Computed values

## 4H-silicon carbide in P63mc, no. 186, Ru(i), M_tot = 1 μ_B at q = +1, M_tot = 0 μ_B at q = 0, metastable state at q = +1
DD-r2SCAN results
remark: one charge is never the lowest (negative U); such values missed their lab check
Franck–Condon shift d_FC in charge state +1, from the geometry of charge state 0: 0.43 eV
HR factor, q = +1, starting at the q = 0 geometry: 7.8
effective phonon energy at charge +1, +1/0 configuration coordinate: 48 meV
Franck–Condon shift d_FC in charge state 0, from the geometry of charge state +1: 0.49 eV
HR factor, q = 0, starting at the q = +1 geometry: 8.3
effective phonon energy at charge 0, +1/0 configuration coordinate: 53 meV

## beta-Si3N4 in P63/m, Ti on Si's site next to a vacancy of N, on the N site with 3 Si neighbours at a mean 1.73 Å, net spin 0 μB at charge +3 and 1 μB at charge +2, in a metastable form at charge +2
HSE06 results
remark: it has rearranged away from the named sites; one charge is never the lowest (negative U); such values missed their lab check
Franck–Condon shift d_FC in charge state +3, from the geometry of charge state +2: 0.70 eV
HR factor, q = +3, starting at the q = +2 geometry: 11
effective phonon energy at charge +3, +3/+2 configuration coordinate: 50 meV
Franck–Condon shift d_FC in charge state +2, from the geometry of charge state +3: 0.70 eV
HR factor, q = +2, starting at the q = +3 geometry: 12
effective phonon energy at charge +2, +3/+2 configuration coordinate: 49 meV

## ferroelectric orthorhombic hafnium oxide, N(O), O site with 3 Hf ligands, mean bond length 2.10 Å, net spin moment 1 μB when the charge is +2 and 0 μB when it is +1, metastable geometry at charge +2
HISS results
remark: such values missed their lab check
Franck–Condon shift d_FC in charge state +2, from the geometry of charge state +1: 1.49 eV
HR factor, q = +2, starting at the q = +1 geometry: 42
effective phonon energy at charge +2, +2/+1 configuration coordinate: 31 meV
Franck–Condon shift d_FC in charge state +1, from the geometry of charge state +2: 1.54 eV
HR factor, q = +1, starting at the q = +2 geometry: 41
effective phonon energy at charge +1, +2/+1 configuration coordinate: 33 meV

## hexagonal lanthanum oxide in P-3m1, no. 164, Ni(La), net magnetization 3 μB (q = 0), 2 μB (q = -1)
HSE06 results
remark: such values missed their lab check
Franck–Condon shift d_FC in charge state 0, from the geometry of charge state -1: 1.30 eV
HR factor, q = 0, starting at the q = -1 geometry: 29
effective phonon energy at charge 0, 0/-1 configuration coordinate: 41 meV
Franck–Condon shift d_FC in charge state -1, from the geometry of charge state 0: 1.35 eV
HR factor, q = -1, starting at the q = 0 geometry: 33
effective phonon energy at charge -1, 0/-1 configuration coordinate: 37 meV

## ZB gallium arsenide, V(As)-Te(As) complex, net magnetization 0 μB (q = +2), 1 μB (q = +1)
HSE06 results
remark: one charge is never the lowest (negative U); such values missed their lab check
Franck–Condon shift d_FC in charge state +2, from the geometry of charge state +1: 0.45 eV
Franck–Condon shift d_FC in charge state +1, from the geometry of charge state +2: 0.47 eV

## alpha-alumina, V(O)-F(O) complex, M_tot = 0 μ_B at q = +3, M_tot = 1 μ_B at q = +2, metastable state at q = +3
DD-r2SCAN results
remark: the pair isn't bound at some charges; such values missed their lab check
Franck–Condon shift d_FC in charge state +3, from the geometry of charge state +2: 1.66 eV
HR factor, q = +3, starting at the q = +2 geometry: 27
effective phonon energy at charge +3, +3/+2 configuration coordinate: 55 meV
Franck–Condon shift d_FC in charge state +2, from the geometry of charge state +3: 1.65 eV
HR factor, q = +2, starting at the q = +3 geometry: 26
effective phonon energy at charge +2, +3/+2 configuration coordinate: 55 meV

## monoclinic ZrO2 in P21/c, Fe on Zr's site, net spin 6 μB at charge +2 and 5 μB at charge +1
HISS results
remark: such values missed their lab check
Franck–Condon shift d_FC in charge state +2, from the geometry of charge state +1: 1.29 eV
HR factor, q = +2, starting at the q = +1 geometry: 32
effective phonon energy at charge +2, +2/+1 configuration coordinate: 36 meV
Franck–Condon shift d_FC in charge state +1, from the geometry of charge state +2: 1.39 eV
HR factor, q = +1, starting at the q = +2 geometry: 32
effective phonon energy at charge +1, +2/+1 configuration coordinate: 39 meV

## zinc-blende CdTe in F-43m, Cu on Cd's site, net spin 1 μB at charge 0 and 0 μB at charge -1
HSE06 results
remark: from an extrapolated curve; such values missed their lab check
Franck–Condon shift d_FC in charge state 0, from the geometry of charge state -1: 0.10 eV
HR factor, q = 0, starting at the q = -1 geometry: 9.4